{"formula": "Ta6CuSn", "sg": "Pm-3", "xc": "SevenNet-0 (machine-learned potential)", "bulk modulus [GPa]": 202}
{"formula": "Sc₃Ru₃BP₂", "sg": "P6̄2m, no. 189", "xc": "PET-OMat-S (machine-learned potential)", "shear modulus (Hill average) [GPa]": 112.2, "Young's modulus (Hill average) [GPa]": 277.3, "elastic constant C11 [GPa]": 344.4, "elastic constant C12 [GPa]": 100.0, "elastic constant C13 [GPa]": 111.5, "elastic constant C33 [GPa]": 251.5}
{"formula": "MgPd₃Au₂", "sg": "P3̄m1, no. 164", "xc": "HSE06 hybrid DFT", "formation energy [eV/atom]": -0.5}
{"formula": "Hf₂SnS₂Se₄", "sg": "P3m1, no. 156", "xc": "r2SCAN+D3(BJ)", "lowest optical phonon at the zone centre (negative if imaginary) [cm⁻¹]": 17.39}
{"formula": "Cd₄SrO₅", "sg": "I4/m, no. 87", "xc": "WC", "mean electron effective mass [m_e]": 0.17}
{"formula": "TiCo2In", "sg": "Fm-3m", "xc": "DFT-LDA", "remark": "without LO-TO splitting", "highest zone-center phonon frequency [cm-1]": 239}
{"formula": "PtNi", "sg": "R3̄m, no. 166", "xc": "SevenNet-l3i5 (machine-learned potential)", "volume [Å³/atom]": 14}
{"formula": "InPO₄ (indium phosphate)", "sg": "Cmmm, no. 65", "case": "+5.4% [010]/[100] shear strain", "xc": "HSE06 hybrid DFT", "calculated band gap [eV]": 3.2, "expt.": "unstrained InPO4 (orthorhombic, Cmcm): band gap = 4.5 eV"}
{"formula": "Mg₄HgSTe₄", "sg": "R3m, no. 160", "xc": "PET-OMAD-S (machine-learned potential)", "elastic constant C44 [GPa]": 10.12, "Poisson's ratio (Hill average)": 0.361, "longitudinal speed of sound in a polycrystal [km/s]": 3.502, "transverse speed of sound in a polycrystal [km/s]": 1.635, "elastic Debye temperature [K]": 173.9}
{"formula": "Cd₆ZnS₂Se₅", "sg": "R3m, no. 160", "xc": "r2SCAN meta-GGA", "lowest optical phonon at the zone centre (negative if imaginary) [cm⁻¹]": 19.52}
{"formula": "Sr₂CdI₆", "sg": "P3̄1m, no. 162", "xc": "HSE06+BSE", "binding energy of the lowest direct exciton [eV]": 0.626, "energy of the lowest bright exciton [eV]": 2.896, "refractive index at 589 nm with excitons": 2.173}
{"formula": "Ti2PdAl3", "sg": "R-3m", "xc": "r2SCAN+D3(BJ)", "formation energy [eV/atom]": -0.6}